Simulation summary

- SrSe2 (C2/c): MACE-MPA-0 (machine-learned potential) (remark: doubtful) volume 29.5 Å³ per atom
- monoclinic Li3K2I5 (#12), Na atom occupying a Li lattice site (4-fold site), sublattice concentration 1/9: rMS-RPBEl calculated widest gap near the Fermi level 4.770 eV, calculated gap between filled and empty levels 4.770 eV
- thortveitite-type indium pyrosilicate, Cu atom occupying a Si lattice site, sublattice concentration 1/6: HISS (remark: doubtful) calculated widest gap near the Fermi level 2.242 eV
- monoclinic Pd3ZrGe3Si (#6), neutral Ge vacancy (next to 4 Ge, 5 Pd and 1 Zr), calculated in a cell of 32 atoms: DFT-PBEsol density of states within about 0.4 eV of the Fermi level 0.493 states/eV per atom
- MgSbSe2Br, slab model of the (110) surface, slab thickness of about 11 Å, indexed in the ordered cell, Br atoms nearest the surface replaced with Cl: DFT-PBEsol mean distance to the nearest neighbour 2.566 Å, height between the outermost atoms 10.59 Å, distance from a replaced site to the nearest atom of the rest of the film 2.344 Å
- Cd5S2SeTe2 (Cm), (010) surface, 8.7 Å film: DFT (r2SCAN) electron affinity 3.99 eV
- RbFeMo2O8 (P-3), (10-10) surface, 14.8 Å film: HSEsol (remark: not the ground state) electron affinity 4.09 eV
- tetragonal TlFr4Br5 (#79), (110) slab, film 16.0 angstroms in thickness: hybrid DFT (HSE06) ionization potential 5.44 eV
- orthorhombic Cd2MgSe3 (#44), (010) slab, film 12.8 angstroms in thickness: PBEsol+D3(BJ) (remark: doubtful: it includes the strain energy of another functional's geometry) surface energy 0.60 J/m²
- trigonal Co2Fe (#164), Ru atom occupying a Fe lattice site, sublattice concentration 1/12: r2SCAN+rVV10 (remark: doubtful: it includes the strain energy of another functional's geometry) substitution energy 0.80 eV
- hexagonal AuLaAs (#194), Si atom occupying an As lattice site, sublattice concentration 1/8: vdW-DF-cx density of states within about 0.4 eV of the Fermi level 0.638 states/eV per atom
- β-chromium heminitride, (10-10) slab, film 16.3 angstroms in thickness: DFT (LDA) calculated band gap 0.00 eV [experiment: bulk Cr2N (P-31m): band gap = 0 eV (metallic, no gap)]
- La3N2S (P-3m1), (11-20) surface, 7.6 Å film: DFT (r2SCAN) density of states within about 0.2 eV of the Fermi level 0.491 states/eV per atom
- orthorhombic ZnLaGe (#63): MGGAC density of states within about 0.4 eV of the Fermi level 0.561 states/eV per atom
- CaPtAl (Pbcm), (010) surface, 11.3 Å film: DFT (r2SCAN) surface energy 1.40 J/m²
- trigonal WMnBaO6 (#149): DFT (r2SCAN) calculated band gap 2.35 eV
- rhombohedral ScHCl (#166), Lu atom occupying a Sc lattice site, sublattice concentration 1/8: rVV10 density of states within about 0.4 eV of the Fermi level 0.273 states/eV per atom
- TaRh, (001) film, about 11 Å thick ({0001} on the underlying hexagonal axes), with Co for the outermost Rh: DFT (LDA) density of states within about 0.2 eV of the Fermi level 1.099 states/eV per atom
- Cu3Au-type InNi3, (311) slab, film 4.4 angstroms in thickness: DFT (r2SCAN) (remark: doubtful) work function 4.50 eV
- TiNiCu2 (P4/nmm): PET-OMat-S (machine-learned potential) bulk modulus 147 GPa
- cubic Co4Mn8Si3Ge (#215): DFT (r2SCAN) (remark: doubtful) density 7.549 g/cm³, mean distance to the nearest neighbour 2.444 Å, lattice constant a 5.678 Å, mean distance from Ge to its 8 nearest neighbours 2.486 Å, mean distance from Si to its 8 nearest neighbours 2.450 Å
- rhombohedral V2Mg2SrO8 (#160): hybrid DFT (HSE06) calculated band gap 4.47 eV
- TiTa2NbC4 (P4/mmm), (110) surface, 4.4 Å film: r2SCAN+SOC work function 3.36 eV
- orthorhombic VMgO3 (#63): BEEF-vdW largest spin moment on one atom 0.998 μB
- cubic PdHf2 (#227), neutral Pd-on-Hf antisite (14-fold site), 24-atom supercell, Hf-rich conditions: hybrid DFT (HSE06) (remark: doubtful: it includes the strain energy of another functional's geometry) formation energy 1.19 eV
- Ba2Ga3Ge (P6/mmm): HISS+SOC density of states within about 0.4 eV of the Fermi level 0.334 states/eV per atom, energy of mixing from BaGa2 and BaGe2 in the P6/mmm structure -86.15 meV/atom
- trigonal GaCuLa (#157), neutral interstitial H atom, calculated in a cell of 27 atoms: r2SCAN+SOC density of states within about 0.4 eV of the Fermi level 0.501 states/eV per atom
- rhombohedral CoMgO3 (#148), (10-11) slab, film 8.1 angstroms in thickness: DFT (r2SCAN) net magnetic moment 0.40 μB per atom
- TiNb3Mo4 (Pmmm), Ta substituting for Nb (site 1 of 2), 1 in 12: hybrid DFT (HSE06) substitution energy -0.11 eV
- orthorhombic CaCs2I3Cl (#71): PET-MAD-S 1.6 (machine-learned potential) elastic Debye temperature 122.2 K
- hexagonal Hf2AsP (#194): hybrid DFT (HSE06) density of states within about 0.4 eV of the Fermi level 0.202 states/eV per atom
- tetragonal NiFeZr4 (#97), Cu atom occupying a Ni lattice site, sublattice concentration 1/4: r2SCAN+rVV10 density of states within about 0.4 eV of the Fermi level 1.084 states/eV per atom